Computed values

The Li_Hg defect in orthorhombic CsNaHgS2 [Cmme] (on 1 of 6 sublattice sites) was studied in DFT-PBEsol (remark: doubtful: the moment doesn't fit the electron count, so bands are partly filled on this k-mesh), where its net spin magnetization integrated over the cell equals 0.806 Bohr magnetons and its maximum site-projected spin moment equals 0.164 Bohr magnetons.

The Pt_Rh defect (site 2 of 2) in trigonal Ru3Rh2Co7 [P3m1] (x_Pt = 25%) was studied in DFT-PBEsol (remark: doubtful: differences from other cells or methods may come from unequal k-meshes, smearings or other settings), where its net spin magnetization integrated over the cell equals 21.37 Bohr magnetons.

The Hf_Zn defect in chalcopyrite ZnSiAs2 (x_Hf = 10%) was studied in vdW-DF2, where its net spin magnetization integrated over the cell equals 1.926 Bohr magnetons and its maximum site-projected spin moment equals 0.951 Bohr magnetons.

The Cl_Se defect (site 2 of 3) in monoclinic ordered Hf0.5Zr0.5S0.5Se1.5 [P2/m] (on 1 of 12 sublattice sites) was studied in TASK (remark: doubtful), where its net spin magnetization integrated over the cell equals 0.333 Bohr magnetons and its maximum site-projected spin moment equals 0.068 Bohr magnetons.

The neutral Ti_Be defect in CsCl-type BeTi (64-site supercell) was studied in DFT-HSE06 (remark: doubtful), where its net spin magnetization integrated over the cell equals 2 Bohr magnetons.

Within r²SCAN+rVV10, the Mo_Nb defect in monoclinic NbOI3 [C2] (on 1 of 6 sublattice sites) is found to have a net spin magnetization integrated over the cell of 1 Bohr magnetons.

Within PBEsol+SOC, the Mn_Mg defect in zincblende MgSe (on 1 of 27 sublattice sites) is found to have a net spin magnetization integrated over the cell of 5.001 Bohr magnetons, a maximum site-projected spin moment of 4.278 Bohr magnetons and a magnitude of the largest atomic orbital magnetic moment of 0.012 Bohr magnetons.

Within DFT (LDA), Zn substituting for Mo in MoO3-II [P21/m] (12.5% Zn) is found to have a net spin magnetization integrated over the cell of 4 Bohr magnetons and a maximum site-projected spin moment of 1.560 Bohr magnetons.